Task: estimate the optB88-vdW//rev-vdW-DF2 result for the reaction MoCl* + H* → Mo* + HCl* on Mo/Si-terminated tetragonal MoSi2(110) (remark: this method puts whole depositions too far uphill).
Answer: reaction energy for separately adsorbed reactants and products 1.91 eV

Q: What does RPBE//rev-vdW-DF2 give for CH₂CH* -> CH₂C* + H* on IrSi(011) with Si termination, in the b < a < c setting (remark: not checked against measurements)?
A: The reaction energy for separately adsorbed reactants and products is 0.43 eV.